{"compound": "bare tungsten(110) versus amorphous SiO₂, OH coverage 4.1 nm⁻²", "system": "initial uptake of HfCl4 after the inhibitor butyltrihydroxysilane (100 Pa; a layer with a one-molecule gap in each cell wherever it stays), precursor at 10 Pa", "method": "transition-state theory on r2SCAN+rVV10 (no better than guessing on published processes)", "remark": "this method missed its lab check on sticking probabilities; first steps on ideal surfaces, not a film's selectivity; one patch of a glass that a learned potential made; the slab has a lower form; this approach missed its lab check on selectivity; uptake on SiO2 may be too high; uptake on W(110) is rough", "log10 of the uptake rate on W(110) over that on SiO2 (150 °C)": -7.1, "log10 of the uptake rate on W(110) over that on SiO2 (250 °C)": -6.8, "log10 of the uptake rate on W(110) over that on SiO2 (350 °C)": -6.5}